β-cristobalite SiO2 (space group No. 122) (-3% biaxial strain parallel to (001)) was studied in PBE+D3(BJ), where its calculated energy gap equals 6.77 eV. Measurements on unstrained SiO2 (phase not stated) find a band gap of 9.0 eV (indirect).